Computed values

r²SCAN run on Au7Ge2In (#139) finished: E_form = 0.0 eV/atom
r²SCAN run on In8Sn3Sr3 (#71) finished: E_form = -0.4 eV/atom
r²SCAN run on Hf2N2Ni (#139) finished: E_form = -1.6 eV/atom
r²SCAN+rVV10 run on C8H4F3NO3 (Pnma) finished: E_form = -0.5 eV/atom
r²SCAN run on CuGe6Yb2 (#38) finished: E_form = -0.4 eV/atom
r²SCAN run on Sc2Ta3Ge4 (P21/c) finished: E_form = -0.7 eV/atom
r²SCAN+rVV10 run on C6H2O2F4 (P21/c) finished: E_form = -0.8 eV/atom
r²SCAN run on Na3Rh3TiS8 (R-3m) finished: E_form = -1.0 eV/atom
r²SCAN run on AuGa4Ir3Sr2 (#115) finished: E_form = -0.6 eV/atom
r²SCAN run on Na2ZnSiO4 (Pna21) finished: E_form = -2.3 eV/atom
r²SCAN run on AgCrO4 (#14) finished: E_form = -1.2 eV/atom
r²SCAN run on La4Pt3Si (Pmm2) finished: E_form = -1.1 eV/atom
r²SCAN run on LuO9P3 (#9) finished: E_form = -2.7 eV/atom
r²SCAN+rVV10 run on AuFr5O2Po (#123) finished: E_form = -1.1 eV/atom
r²SCAN run on Li2Zr2Ni2GaAl (P-4m2) finished: E_form = -0.5 eV/atom
r²SCAN run on SrCu2Al9 (I41/amd) finished: E_form = -0.2 eV/atom